Calculated properties

## F_i defect in amorphous In-Zn oxide, cation ratio In:Zn = 1:1, at a site where it rests at charge -1 as a fluoride ion, with F bonded to In at 2.02 Å, Zn at 2.05 Å, Fermi level at the conduction band minimum, against ½F2
DFT (r2SCAN) results
remark: a learned potential made the glass; not checked against measurements; one site in one model
formation energy in charge state -1: -2.31 eV